r2SCAN+U run on CmVO4 (I41/amd, No. 141) finished: r2SCAN+U BTE phonon MFP at 50% thermal conductivity accumulation at 600 K = 23.5 nm, four-phonon contribution to the total scattering rate of heat-carrying phonons at 600 K (BTE, r2SCAN+U) = 14.6 %
r2SCAN+U run on lanthanum chromite (LaCrO3) (R-3c, No. 167) finished: r2SCAN+U BTE phonon MFP at 50% thermal conductivity accumulation at 600 K = 1.5 nm, four-phonon contribution to the total scattering rate of heat-carrying phonons at 600 K (BTE, r2SCAN+U) = 24.6 %